DFT results

HSE06+D3(BJ) gives Bi7SbSe12 (space group Pm) (constrained to the Bi7SbS12 lattice) a calculated smallest direct gap of 1.290 eV.
HSE06 predicts that Cd2HfZrN4 (space group P2/m) (on the lattice of Mg2HfZrN4) has a calculated smallest direct gap of 3.243 eV, a modulus of rigidity (Hill average) of 127.6 GPa, an E_VRH of 337.5 GPa, a Poisson's ratio from the Hill-averaged bulk and shear moduli of 0.322, a polycrystalline longitudinal sound velocity of 6.930 km s⁻¹ and a polycrystalline shear wave velocity of 3.550 km s⁻¹.